compound  case  method  remark  Bader charge of Pt (ground state) [e]  Bader charge of Pt (with the core hole, counting its charge) [e]
bare Pt(111)  surface Pt atom (bonded to 9 Pt, and to Si of the adsorbate; 0.2 Å above the adsorbate-free surface's top heavy atom) beside reacted SiMe3(NHSiMe3) (split into C5H16NSi2 (on Pt) and CH3 (on Pt)), coverage 0.94 per nm²  r²SCAN on r²SCAN+rVV10 geometries  other products may be lower  -0.57  -0.45